Task: estimate the PBEsol result for Ni3CuFe8 in P-3m1, #164 (under 4 GPa).
Answer: density of electronic states g(E) within roughly 0.4 eV on either side of the Fermi level 1.175 states/eV per atom, spin polarisation of the electronic states near the Fermi level -22.44 % and largest local spin magnetic moment μ_spin 2.383 Bohr magnetons

Q: What does PBEsol+D3(BJ) give for GaAlN2 in Cm?
A: The computed smallest direct gap is 2.979 eV.

Q: What does GFN1-xTB (tight binding) give for WMo3S4Se4 in Pm (-1% biaxial strain in the (001) plane) (remark: doubtful: it relaxed to a cell whose proportions differ from the given one's by over 8%)?
A: The computed smallest direct gap is 1.397 eV.

Task: estimate the PBEsol result for CoFe7 in Im-3m, #229.
Answer: average volume per atom 10.9 Å3/atom

Task: estimate the GFN1-xTB (tight binding) result for Al4As3Sb in R3m.
Answer: average volume per atom 22.6 Å3/atom

Q: What does PBE give for Ru2Sc2AsP in P-6, #174 (remark: doubtful: it includes the strain energy of another functional's geometry)?
A: The formation energy is -1.00 eV/atom.

Task: estimate the PET-MAD-S 1.6 (machine-learned potential) result for PbSi5C6 in P3m1.
Answer: GH 136.3 GPa, modulus of elasticity (Hill average) 328.0 GPa, elastic stiffness c11 393.8 GPa, elastic stiffness c12 100.1 GPa, elastic stiffness c13 62.76 GPa and elastic stiffness c33 418.4 GPa

Task: estimate the PBE result for Ag2InTaO5 in P4mm (at 15 GPa).
Answer: average volume per atom 13.1 Å3/atom